Computed values

r2SCAN run on Al3GaP4 in P-43m, no. 215, N substituting for P (N_P), an ordered alloy finished: Bader charge of the N atom in charge state 0 = -2.24 e
r2SCAN run on Ga7AlAs8 in F-43m, N on As's site, an ordered alloy, on the 16e site with 1 Al + 3 Ga neighbours at a mean 2.45 Å finished: Bader charge of the N atom in charge state 0 = -1.76 e